1. Hf<sub>0.5</sub>Zr<sub>0.5</sub>O<sub>2</sub>:Li (Pca2₁, 6.25% cation-site substitution, 4.69% of O sites vacant for charge balance), fully relaxed (zero stress), one Hf<sub>15</sub>Zr<sub>15</sub>Li<sub>2</sub>O<sub>61</sub> SQS realization, single ferroelectric domain, Voigt axes 1 ∥ long lattice vector and 3 ∥ P counted from fluorite: HSE (remark: not checked against measurements; the polar phase is strongly distorted) piezoelectric charge coefficient (d31) 4.9 pm/V, piezoelectric charge coefficient (d32) -4.7 pm/V, piezoelectric charge coefficient (d15) 2.7 pm/V, piezoelectric charge coefficient (d24) 11.3 pm/V
2. Hf<sub>0.5</sub>Zr<sub>0.5</sub>O<sub>2</sub>:Ho (Pca2₁, 12.5% cation-site substitution, 3.12% of O sites vacant for charge balance), fully relaxed (zero stress), one Hf<sub>14</sub>Zr<sub>14</sub>Ho<sub>4</sub>O<sub>62</sub> SQS realization, single ferroelectric domain, Voigt axes 1 ∥ long lattice vector and 3 ∥ P counted from fluorite: r²SCAN (remark: not checked against measurements) piezoelectric charge coefficient (d31) 1.4 pm/V, piezoelectric charge coefficient (d32) -3.2 pm/V, piezoelectric charge coefficient (d15) 3.0 pm/V, piezoelectric charge coefficient (d24) 9.7 pm/V
3. Si,Ti-codoped polar orthorhombic ZrO<sub>2</sub> (Pca2₁) with 3.12% Si and 3.12% Ti on the cation sites, fully relaxed (zero stress), one Zr<sub>30</sub>SiTiO<sub>64</sub> SQS realization, single ferroelectric domain, Voigt axes 1 ∥ long lattice vector and 3 ∥ P counted from fluorite: DFT-LDA (remark: not checked against measurements; the polar phase is strongly distorted) piezoelectric charge coefficient (d31) 6.4 pm/V, piezoelectric charge coefficient (d32) -9.2 pm/V, piezoelectric charge coefficient (d15) -0.9 pm/V, piezoelectric charge coefficient (d24) 18.4 pm/V
4. HfO<sub>2</sub>:Eu (Pca2₁, 18.8% cation-site substitution, 4.69% of O sites vacant for charge balance), fully relaxed (zero stress), one Hf<sub>26</sub>Eu<sub>6</sub>O<sub>61</sub> SQS realization, single ferroelectric domain, Voigt axes 1 ∥ long lattice vector and 3 ∥ P counted from fluorite: r²SCAN (remark: not checked against measurements; the polar phase is strongly distorted; a more distorted form of the stress-free polar phase is lower) piezoelectric charge coefficient (d31) 21.0 pm/V, piezoelectric charge coefficient (d32) 1.6 pm/V, piezoelectric charge coefficient (d15) 21.1 pm/V, piezoelectric charge coefficient (d24) 30.4 pm/V